When the reaction Ge-H* + HfCl4 → Ge-Cl* + HfHCl3 (ligand's swap with surface hydrogen) on H-saturated Ge(100)-(2×1) dimer surface, one H per dimer atom (1.28 nm² cell) is calculated with transition-state theory on r2SCAN+rVV10 (remark: not checked against measurements; the products lie above the transition state), the common logarithm of the barrier-crossing frequency per free site, in s⁻¹, from the gas at 1 Torr and 100 °C is -9.1, the common logarithm of the barrier-crossing frequency per free site, in s⁻¹, from the gas at 1 Torr and 200 °C is -7.0, the common logarithm of the barrier-crossing frequency per free site, in s⁻¹, from the gas at 1 Torr and 300 °C is -5.6, the common logarithm of the barrier-crossing frequency per free site, in s⁻¹, from the gas at 1 Torr and 400 °C is -4.6, the lg(k/s⁻¹), adsorbed state → TS, at 100 °C is -4.2 and the lg(k/s⁻¹), adsorbed state → TS, at 200 °C is -0.7.